{"formula": "MgCdHgS3", "sg": "P3m1", "case": "Al substituting for Hg (site 2 of 2), 1 in 6", "xc": "r2SCAN", "remark": "doubtful: the moment doesn't fit the electron count, so bands are partly filled on this k-mesh", "calculated largest spacing between adjacent energy levels near the Fermi level [eV]": 0.819, "calculated ε(lowest unoccupied) − ε(highest occupied) [eV]": 0.000}
{"formula": "W5Mo7", "sg": "C2/m", "xc": "EAM (force field)", "remark": "without LO-TO splitting", "ω_max(Γ) [cm^-1]": 275}
{"formula": "dinickel germanide", "sg": "P-62m", "case": "neutral Ge-on-Ni antisite (Ge_{Ni}) (13-fold site), 27-atom supercell", "xc": "r2SCAN+rVV10+SOC", "DOS near E_F (about ±0.4 eV) [states/eV per atom]": 0.298}
{"formula": "BiSn8Ba3", "sg": "P3m1", "case": "Pb substitutional on Sn (Pb_{Sn}) (next to 6 Sn), x_Pb = 4.17%", "xc": "r2SCAN", "cell parameter a [Å]": 6.484, "unit cell dimension c [Å]": 10.97, "mean dopant–neighbour distance over the 6 closest atoms [Å]": 3.332, "lattice volume change on a per-atom basis [%]": 1.153}
{"formula": "SnInMg2Sr", "sg": "I4mm", "xc": "HISS", "DOS near E_F (about ±0.2 eV) [states/eV per atom]": 0.203}
{"formula": "Ba3MgY3Se8", "sg": "R-3m", "xc": "OFR2", "DOS near E_F (about ±0.4 eV) [states/eV per atom]": 0.221}
{"formula": "ScLuB2O6", "sg": "R-3", "xc": "HSE06+BSE", "remark": "doubtful", "lowest direct exciton binding energy [eV]": 0.976, "energy of the lowest optically active exciton [eV]": 5.634, "BSE refractive index at 589 nm": 1.916}
{"formula": "TlRbC2O6", "sg": "R-3", "case": "neutral C vacancy defect (v_{C}), 30-atom supercell", "xc": "N12", "remark": "doubtful", "calculated largest spacing between adjacent energy levels near the Fermi level [eV]": 2.265}
{"formula": "Au2Sb(11-20) surface", "sg": "P63/mmc", "case": "6.2 Å slab", "xc": "PBEsol", "DOS near E_F (about ±0.2 eV) [states/eV per atom]": 0.446}
{"formula": "PdTl2ClBr3(010) surface", "sg": "Amm2", "case": "15.2 Å slab", "xc": "HISS", "IP [eV]": 6.1}
{"formula": "NiAs-type aluminum monophosphide", "xc": "SevenNet-0 (machine-learned potential)", "average volume per atom [A^3/atom]": 17}
{"formula": "Ir2Co3Ag", "sg": "P3m1", "case": "(11-20) surface, 8.0 Å film", "xc": "SevenNet-0 (machine-learned potential)", "surface energy γ [J/m2]": 2.0}